First-principles data

- reaction Ru(CH2CHCH2)2(cod)* → Ru(cyclo[CCH2CH2CHCHCH2CH2CH])(CH2CHCH2)2* + H* on Ru(0001) precovered with 7.5 O per nm², 1.59 nm² cell, cod: 1,5-cyclooctadiene: r²SCAN+rVV10//rev-vdW-DF2 (remark: the same calculation in rev-vdW-DF2 missed its lab check on clean surfaces' barriers; the barrier may be too high, as the path starts above the reactants' lowest state) barrier height from the adsorbed reactant to the transition state 1.46 eV, difference in gas-referenced transition-state energy between the covered and clean surfaces (covered − clean) 0.78 eV
- V_O defect in the interface region of a-La2O3 on a-HfO2, 4.9 Å into the amorphous La2O3 from interface 1, at a site bonded to 4 La: HSE06 hybrid DFT (remark: one site in one model; the glass itself may hold the carrier; this method missed its lab check) Fermi level above the amorphous HfO2 VBM at which charge states -1 and -2 have equal formation energy 5.28 eV, trap level (-1/-2) below E_C of a-HfO2 0.28 eV
- amorphous In2O3, In atom (bonded to 5 O at 2.08 to 2.20 Å), defect-free, quenched sample 6: HSE06 on r²SCAN geometries (remark: such values missed their lab check, which had only other elements; a learned potential made the glass) quadrupole coupling constant C_Q of ¹¹⁵In 275 MHz
- 4H-silicon carbide, Be_Si–Be_Si pair, in its lowest form at each charge: r2SCAN meta-GGA (remark: the pair may not be bound; not checked against measurements) lowest of the three principal elastic dipole components, charge -2, Fermi level pinned to the VBM (positive = lattice dilation) -10.6 eV, intermediate principal value of the elastic dipole tensor (positive = expansive) for charge state -2, Fermi level at the VBM -0.7 eV, highest principal component of the elastic dipole tensor, P_max (charge state -2, Fermi level at the valence band maximum, positive for expansion of the host) 7.8 eV
- hafnia, O primary knock-on atom (PKA), monoclinic baddeleyite structure, axes a < b < c, β = 99°, bonded to 3 Hf, 192-atom cell at 0 K, kicked along [0.56 1 0.7], 55° from pointing at a bonded neighbour, on a line that passes 0.8 Å from the O atom 2.7 Å ahead, one trajectory after a recoil of 35.7 eV: HSE06 on r²SCAN geometries (remark: not checked against measurements) stored defect energy after relaxation 5.11 eV
- dissociation of adsorbed HCOOH into adsorbed COOH and H on CH2CHCH2-precovered Ir(211) (1.8 CH2CHCH2 per nm²), 1.09 nm² cell: harmonic transition-state theory on rev-vdW-DF2 (remark: this method missed its lab check on clean surfaces' barriers; any barrier to entering the layer is left out) base-10 logarithm of the reaction probability per incident gas molecule at 300 °C, if not blocked by the layer 0.0
- B1 magnesium oxide, Al_Mg–Sc_Mg pair, charge +1, spin 1/2, about C2v symmetry, nucleus: Mg with 6 O at 2.08 to 2.35 Å, 2.99 Å from the atom with the most spin, mean of 2 alike: PBEsol on HSE06 geometries ²⁵Mg nuclear quadrupole coupling constant 5.64 MHz, net unpaired spin inside the atomic Voronoi polyhedron 0.024 electrons
- gaseous InCl2(hfac), name: dichloro(hexafluoroacetylacetonato)indium: r²SCAN-D4//ωB97X-D3(BJ) (remark: not checked against measurements) vertical ionization energy 10.23 eV, adiabatic ionization energy (AIE) 9.79 eV, vertical EA 1.99 eV, electron affinity (adiabatic) 2.70 eV, vertical detachment energy of the anion 3.15 eV
- bare GaN(10-10), W atom (in F5W; bonded to 5 F, and to N of the surface) of the adsorbed product of the step WF6 → WF5* + F*, coverage 1.01 per nm²: r²SCAN on r²SCAN+rVV10 geometries (remark: the product may have lower forms) net Bader charge of the tungsten atom in the ground state 3.21 e
- exchange reaction HfHCl3(g) + SiH4(g) → HfH2Cl2(g) + SiH3Cl(g): transition-state theory with Eckart tunneling on ωB97M-V//ωB97X-D3(BJ) (remark: not checked against measurements) log10 of the high-pressure-limit rate constant (cm³ molecule⁻¹ s⁻¹) at 100 °C -28.7, log10 of the high-pressure-limit rate constant (cm³ molecule⁻¹ s⁻¹) at 200 °C -25.5, log10 of the high-pressure-limit rate constant (cm³ molecule⁻¹ s⁻¹) at 300 °C -23.4, log10 of the high-pressure-limit rate constant (cm³ molecule⁻¹ s⁻¹) at 400 °C -21.9
- freestanding (0001)-oriented film of wurtzite AlN (P63mc, 6 cation layers thick), 2×2 cell, with 3 × (F⁻ added on the positive face and H⁺ added on the negative face) per 33 Å² cell: PBEsol on r²SCAN+rVV10 geometries (remark: not checked against measurements; the bare film is only metastable) adsorption energy ΔE_ads of HF on the bare slab, normalized per pair of surface charges added (negative if stabilizing) -5.046 eV
- the reaction Mo(C6H6)2(g) + 13 NH3(g) → MoN(s) + 12 HCN(g) + 39/2 H2(g): RPBE//rev-vdW-DF2 (remark: this method missed its lab check, putting depositions too far uphill) ZPE-uncorrected reaction energy (electronic energies only) 22.94 eV, free energy of reaction, ΔG_r, at 200 °C and a partial pressure of 1 bar for each gas 7.19 eV, free energy of reaction, ΔG_r, at 300 °C and a partial pressure of 1 bar for each gas 4.84 eV, free energy of reaction, ΔG_r, at 400 °C and a partial pressure of 1 bar for each gas 2.43 eV
- gas-phase protolysis Ru(Me-amd)2(CO)2 + HN(CH3)2 → Ru(N(CH3)2)(Me-amd)(CO)2 + HMe-amd, HMe-amd: N,N'-dimethylacetamidine, Me-amd: N,N'-dimethylacetamidinate: transition-state theory with Eckart tunneling on ωB97M-V//ωB97X-D3(BJ) (ωB97X-V for some structures) (remark: this method missed its lab check on rates; in ωB97M-V at 300 °C it's limited by the products' separation, so only an upper bound; overstated, as the saddle lies below the reactants) log10 of the high-pressure-limit rate constant (cm³ molecule⁻¹ s⁻¹) at 100 °C -24.8, log10 of the high-pressure-limit rate constant (cm³ molecule⁻¹ s⁻¹) at 200 °C -21.1, log10 of the high-pressure-limit rate constant (cm³ molecule⁻¹ s⁻¹) at 300 °C -18.7, log10 of the high-pressure-limit rate constant (cm³ molecule⁻¹ s⁻¹) at 400 °C -16.9
- Sr adatom on free-standing 1L 1H-MoSe2 with one V_Mo point defect: r²SCAN+rVV10 (remark: not checked against measurements; a trap on the path costs more to leave; leaving the opening costs more) E_b for penetration through the sheet, from the landing site 0.92 eV
- aqueous cleavage of the Si-N bond of Si(NH2)2(OH)-NH2 (a cluster model of silicon nitride) by the HO2⁻ anion with its O-O bond intact, 3 further explicit waters, etchant at 1 mol/L, associative path: ωB97M-V/SMD//B3LYP-D4 (remark: this method missed its lab check) IM3 adduct electronic energy (vs. free reactants) -64.1 kJ/mol, TS4 electronic energy relative to infinitely separated reactants (Si-N bond scission) -51.2 kJ/mol, relative electronic energy of the product complex (separated reactants set to zero) -99.1 kJ/mol
- a single Rh adatom on Hf(0001): transition-state theory on r²SCAN+rVV10 with PBEsol's prefactor (remark: this method missed its lab check on barriers; the slab's magnetism may be an artefact) rate constant k_hop(25 °C) per path, easiest direction 2.3e+07 s⁻¹, rate constant k_hop(100 °C) per path, easiest direction 2.4e+08 s⁻¹, rate constant k_hop(250 °C) per path, easiest direction 3.6e+09 s⁻¹, rate constant k_hop(400 °C) per path, easiest direction 1.6e+10 s⁻¹